Computed values

crystal	space group	method	unit-cell parameter a [Å]	unit-cell parameter b [Å]	c-axis lattice parameter [Å]
monoclinic Mo2Se3Te	Pm	r2SCAN+D3(BJ)	6.094	3.319	6.625
monoclinic Ga2Al3BAs6	Cm	DFT-r2SCAN	20.31	3.905	6.800